CuAu-ordered Ga0.5Al0.5N, temperature: 300 by Boltzmann equation in r²SCAN -> average lattice thermal conductivity at 300 K from the Boltzmann transport equation with r2SCAN 145.18 W/mK, smallest principal value of the lattice thermal conductivity tensor at 300 K calculated with the r²SCAN functional 118.6 W/mK, highest-to-lowest directional ratio of lattice thermal conductivity κl at 300 K obtained by solving the BTE with r2SCAN force constants 1.34, r2SCAN BTE mode-averaged phonon linewidth normalized by frequency at 300 K 0.33 %, off-diagonal fraction κOD/κL at 300 K (BTE, r2SCAN) 0.04 %